Computed values

compound  case  method  remark  onset of the O K-edge absorption (where the cross-section reaches 0.25 Mb) [eV]  centroid of the O K-edge absorption (over 528 to 548 eV) [eV]  peak energy of the O K-edge absorption (1st of 4 peaks) [eV]  peak energy of the O K-edge absorption (2nd of 4 peaks) [eV]  peak energy of the O K-edge absorption (3rd of 4 peaks) [eV]  peak energy of the O K-edge absorption (4th of 4 peaks) [eV]
amorphous InGaZnO₄ with a low mass density of 4.75 g cm⁻³  O atom (neighbours Ga at 1.90 Å (which has 5 O), Zn at 1.92 Å (4 O), In at 2.12 Å (5 O)), melt-quench model no. 5, without defects, 1 eV smearing, energy calibration from the experimental ZnO peak position  r²SCAN with half a core hole  such values missed their lab check; a learned potential made the glass  531.80  538.80  534.3  537.1  540.2  544.2